Task: estimate the r2SCAN+rVV10 result for monoclinic CsDy(C2O4)(SO4)·H2O (P21/c, No. 14).
Answer: bulk modulus 41 GPa

Q: What does r2SCAN+rVV10 give for monoclinic Ni2LaCa3 (C2/m, No. 12)?
A: The bulk modulus is 28 GPa.

Task: estimate the DFT-r2SCAN result for h-BN-type ZnO (P63/mmc).
Answer: bulk modulus 155 GPa
Experimentally, ZnO (zincite, P63mc) has a bulk modulus of 139.4 GPa (polycrystal, 298 K, adiabatic, 99% dense, ultrasonic interferometry).

Q: What does r2SCAN+rVV10 give for AgBi3Te5 (C2/m)?
A: The bulk modulus is 37 GPa.

Q: What does DFT-r2SCAN give for YAu3Zn2 (P63/mmc)?
A: The bulk modulus is 111 GPa.

Q: What does DFT-r2SCAN give for cubic Ta2Ga2Cu3CaO12 (Pn-3, No. 201)?
A: The bulk modulus is 221 GPa.

Task: estimate the DFT-r2SCAN result for monoclinic In5Au2Y4 (P2/m, No. 10).
Answer: bulk modulus 68 GPa

Task: estimate the DFT-r2SCAN result for tetragonal Ga6MgY (P4/mmm, No. 123).
Answer: bulk modulus 67 GPa

Q: What does r2SCAN+rVV10 give for Cs3LaI6 (P42/m)?
A: The bulk modulus is 13 GPa.

Q: What does DFT-r2SCAN give for VAs (Cmcm)?
A: The bulk modulus is 108 GPa.

Task: estimate the r2SCAN+rVV10 result for Y4GeSiTe2 (P2/m).
Answer: bulk modulus 66 GPa

Task: estimate the r2SCAN+rVV10 result for La8As5P (I-4).
Answer: bulk modulus 69 GPa

Q: What does DFT-r2SCAN give for orthorhombic ZrSm2S5 (Pnma, No. 62)?
A: The bulk modulus is 88 GPa.

Task: estimate the DFT-r2SCAN result for tetragonal Ga3InPt4Sr2 (P-4m2, No. 115).
Answer: bulk modulus 101 GPa

Task: estimate the r2SCAN+rVV10 result for Ga2AlSb3 (I-4m2).
Answer: bulk modulus 56 GPa

Q: What does r2SCAN+rVV10 give for monoclinic La5Se5S (C2/m, No. 12)?
A: The bulk modulus is 62 GPa.